First-principles data

The etch step (*CH2)SiF(CH3)2 + HCl(g) → *CH3 + SiClF(CH3)2(g) (HCl breaking the last Si-C back bond) on α-cristobalite SiO2(101) with 4.9 single silanols per nm² (1.63 nm² cell) was studied in r2SCAN+rVV10, where its slab HOMO energy vs. vacuum after reaction, with any gas-phase product removed equals -7.98 eV, its lowest unoccupied energy level of the slab relative to vacuum after the reaction step and removal of any gaseous product equals -1.35 eV and its Δμ_⊥ per cell (outward positive, post-step minus pre-step surface, any gas product gone) equals -0.18 e Å.